Computed values

Al$_3$In$_2$P$_3$Sb$_2$ (space group Imm2, no. 44) / AK13 / hole mass (harmonic mean over directions) 0.350 m_e
AlGaNSb (space group Cc, no. 9), (0 1 0) face, 3.7 Å slab / r2SCAN+SOC (remark: doubtful: it includes the strain energy of another functional's geometry) / surface energy 0.3 J/m²
F$_2$MnSr$_2$Te$_2$ (space group P$\bar{4}$m2, no. 115), $\mathrm{Cu_{Mn}}$ defect, 1 of 4 replaced / PBEsol+DMFT / largest lasting moment of a d shell in the paramagnet 4.795 μB / largest instantaneous moment of a d shell 4.818 μB
Sc5Ga2N7 (space group C2/m), (001) surface, 13.7 Å film / HSE06 / electron affinity 2.0 eV
Pb$_4$SSe$_2$Te (space group P4/mmm, no. 123), (1 1 0) face, 6.2 Å slab / HISS+SOC / electron affinity 3.4 eV
InGaGe2Te6 (space group P312) / SCAN+rVV10 / volume 31 Å³ per atom
SnTe$_2$Y$_3$ (space group Immm, no. 71) / r2SCAN+SOC / density of states within about 0.4 eV of the Fermi level 0.328 states/eV per atom
BiLa$_2$Te (space group R$\bar{3}$m, no. 166) / HISS / density of states within about 0.4 eV of the Fermi level 0.365 states/eV per atom
NiRh$_4$ (space group I4/mmm, no. 139) / HSE06 / density of states within about 0.4 eV of the Fermi level 0.909 states/eV per atom
CsS$_3$Sn, slab model of the (110) surface, approx. thickness 7 Å, O instead of the outermost S / TM / electron affinity 2.5 eV
BiBr$_6$InRb$_2$ (space group R3, no. 146), $\mathrm{Sr_{Rb}}$ defect (site 1 of 2), 1 of 6 replaced / HSE06 (remark: doubtful: the cells may be in different spin or electronic states, so their differences needn't come from the stated change) / calculated widest gap near the Fermi level 1.539 eV / calculated gap between filled and empty levels 0.405 eV
strontium copper tungstate (Sr$_2$CuWO$_6$) (space group I4/m, no. 87) / r2SCAN / net moment 0.1 μB per atom
BaGa$_2$MgZn$_2$ (space group P$\bar{3}$m1, no. 164), (11$\bar{2}$0) face, 8.8 Å slab / r2SCAN / density of states within about 0.2 eV of the Fermi level 0.499 states/eV per atom
Ga$_2$Pt$_9$Ta (space group P4/mmm, no. 123), $\mathrm{Pb_{Ga}}$ defect, 1 of 8 replaced / r2SCAN / substitution energy 1.5 eV
Al$_2$Ga$_2$NP$_3$ (space group P1, no. 1), neutral $\mathrm{Ga_{P}}$ defect (site 2 of 3), 32-atom cell, chemical potentials of the pure elements / r2SCAN+D3(BJ) / defect formation energy 3.1 eV
Mo$_2$S$_3$Se$_5$Ta$_2$ (space group P3m1, no. 156) / r2SCAN+rVV10 / density of states within about 0.4 eV of the Fermi level 0.355 states/eV per atom
Ge$_8$Mo$_2$RuTa (space group Pm, no. 6) / r2SCAN / density of states within about 0.4 eV of the Fermi level 0.253 states/eV per atom
PtAgCu2 (space group R-3m), (11-20) surface, 5.4 Å film / PBEsol / surface energy 1.8 J/m²
La2Cu2O5 (space group Pbam), Mo substituting for La, 1 in 8 / PBEsol (remark: doubtful) / substitution energy 4.1 eV
CrCs$_2$F$_6$, slab model of the (110) surface, approximately 13 Å thick / HSE12 / net moment 0.2 μB per atom
lutetium digermanate (Lu$_2$Ge$_2$O$_7$) (space group C2/m, no. 12) / AM05 / mean electron mass 0.41 electron masses
Sn$_2$Te$_3$ (space group R$\bar{3}$m, no. 166), $\mathrm{Se_{Te}}$ defect (3-fold site), 1 of 21 replaced / r2SCAN / density of states within about 0.4 eV of the Fermi level 0.438 states/eV per atom
Mg$_3$N$_8$Ta$_3$Ti (space group R$\bar{3}$m, no. 166), neutral $\mathrm{Ta_{Mg}}$ defect, 30-atom cell, chemical potentials of the pure elements / LDA (remark: doubtful: it includes the strain energy of another functional's geometry) / defect formation energy -1.0 eV
BaBi$_4$Mg$_2$Sr (space group I4mm, no. 107) / PBEsol / lattice constant a 4.630 Å / lattice constant c 23.83 Å / density 7.210 g/cm³ / mean distance to the nearest neighbour 3.188 Å / shortest distance between two atoms 2.963 Å
CrMo$_4$V$_4$ (space group I4/mmm, no. 139) / HSE06 (remark: doubtful: it includes the strain energy of another functional's geometry) / energy of formation 0.0 eV per atom
La$_3$NiSi$_3$ (space group Imm2, no. 44), (0 1 0) face, 4.3 Å slab / LDA / density of states within about 0.2 eV of the Fermi level 1.094 states/eV per atom
MnS$_4$Sb$_2$ (space group P$\bar{1}$, no. 2), $\mathrm{P_{S}}$ defect (site 4 of 4), 1 of 16 replaced / PBEsol+DMFT (remark: not the ground state) / largest lasting moment of a d shell in the paramagnet 4.756 μB / largest instantaneous moment of a d shell 4.782 μB
MoSi$_4$TiW$_2$ (space group Pmm2, no. 25) / HISS / density of states within about 0.4 eV of the Fermi level 0.321 states/eV per atom
As$_3$Ru (space group P$\bar{1}$, no. 2), (0 0 1) face, 19.3 Å slab / HSE06 / calculated band gap 0.0 eV
Ge$_2$LaRh$_4$ (space group P4$_2$/mnm, no. 136) / PBEsol / density of states within about 0.4 eV of the Fermi level 0.698 states/eV per atom
Al$_6$AsSb$_5$ (space group C2, no. 5), (1 0 0) face, 19.3 Å slab / HSE06 / electron affinity 4.1 eV
ordered GaSe$_{0.5}$S$_{0.5}$, nanosheet / r2SCAN / ionization potential 6.2 eV